Simulation summary

At the PBE+D3(BJ) level, a 2D form of rhombohedral ordered InSe0.5S0.5 (No. 160) (1 monolayer) (remark: doubtful) shows an ionization potential of 6.29 eV.
At the GGA-PBE level, monoclinic Al1 Ga1 N3 Y1 (No. 8) shows an elastic Debye temperature of 525.3 K.
At the GGA-PBE level, V(Si)⁰ in hexagonal pentatantalum trisilicide (calculated in a cell of 32 atoms) shows a density of states within about 0.4 eV of the Fermi level of 0.639 states/eV per atom.
According to GGA-PBE, tetragonal Si3 Ti1 V4 (101) (No. 140) (6.3 Å thick layer) has a mean distance to the nearest neighbour of 2.468 Å, a distance between the film's outermost nuclei of 5.059 Å and a shortest distance between two atoms of 2.428 Å.
According to GGA-PBE, V(Si)⁰ (site 1 of 2) in orthorhombic Pd1 Pt1 Si2 (No. 31) (calculated in a cell of 32 atoms) has a density of states within about 0.4 eV of the Fermi level of 0.262 states/eV per atom.
According to MACE-MPA-0 (machine-learned potential), tetragonal Al1 Co1 Fe2 (No. 123) (remark: doubtful: it relaxed to a cell whose proportions differ from the given one's by over 8%; without LO-TO splitting) has a top optical phonon of 293 cm⁻¹.
At the PET-OMat-S (machine-learned potential) level, the (11-20) surface of CoFe (R-3m) (5.1 Å film) shows a surface energy of 2.41 J/m².
According to GGA-PBE, Ti2AuCuSi4 (P-4m2) has a density of states within about 0.4 eV of the Fermi level of 0.446 states/eV per atom.
According to GGA-PBEsol, a 2D form of Br1 I1 Ni1 has a net moment of 0.66 μB per atom.
According to GGA-PBE, the (101) surface of CuO (P42/mmc) (5.1 Å film) has a work function of 5.62 eV. Experimentally, CuO (C2/c) has a work function of 5.34 eV (photoemission).
At the PBE+D3 level, the (001) surface of LiAlO2 (P41212) (9.4 Å film) (remark: doubtful: it includes the strain energy of another functional's geometry) shows a surface energy of 1.93 J/m².
According to MACE-MPA-0 (machine-learned potential), the (11-20) surface of TaSiC2 (R3m) (9.6 Å film) has a surface energy of 1.64 J/m².